## Ti3MoRu2 (P4/mmm, tetragonal)
LDA results
density of states within about 0.2 eV of the Fermi level: 0.704 states/eV per atom

## BaPd2P2 (I4/mmm, tetragonal)
MACE-MPA-0 (machine-learned potential) results
elastic constant C44: 25.56 GPa
Poisson's ratio (Hill average): 0.320
longitudinal speed of sound in a polycrystal: 3.891 km/s
transverse speed of sound in a polycrystal: 2.002 km/s
elastic Debye temperature: 240.2 K

## RbCuC2 (P4/mmm, tetragonal)
PBEsol results
lowest optical phonon at the zone centre (negative if imaginary): 39.89 cm⁻¹
mean electronic relative permittivity: 3.810
long-wavelength refractive index (mean over directions): 1.952
birefringence (extraordinary less ordinary index): 0.777

## Li2BaSe2 (P-3m1)
PBEsol results
static dielectric constant: 10.4

## Li2SiSSe2 (Imm2, orthorhombic)
TPSS results
electron effective mass: 0.44 electron masses

## CuSnS3 (R-3, rhombohedral), -0.75% strain applied along the [0001] axis
rVV10 results
remark: without LO-TO splitting
highest zone-center phonon: 321 cm⁻¹

## FrAuSe (Cmcm, orthorhombic), lattice parameters set to FrAuS values
MS1 results
computed smallest direct gap: 1.344 eV

## ZnGa (R-3m, rhombohedral)
LDA results
volume: 15.5 Å³ per atom